DFT results

formula	system	theory	remark	net Pt growth per cycle at 400 °C [atoms/nm²]	net Si growth per cycle at 400 °C [atoms/nm²]
thermal ALD of PtSi on Si-terminated PtSi(011) (axes b < a < c) from Pt(CH3)2(cod), then SiH2I2	doses: 10 Pa for 2 s then 100 Pa for 10 s, with 5 s purges, cod: 1,5-cyclooctadiene	a mean-field microkinetic model on RPBE//rev-vdW-DF2 (worse than guessing on published processes)	this model missed its lab check; growth from the precursor alone may be false; the model has no sink for the precursor's carbon, so any that stays limits growth; some by-products' volatility is assumed; saturation is unsure, as dense layers rebuild the surface; no growth of PtSi, with solid C favoured; that may be false, as this functional puts deposition too far uphill	0.00	0.00